Computed values

| formula | space group | theory | calculated minimum direct band gap [eV] |
|---|---|---|---|
| ordered Ba0.5Ca0.5ZrO3 | Imm2, No. 44 | hybrid DFT (HSE06) | 5.31 |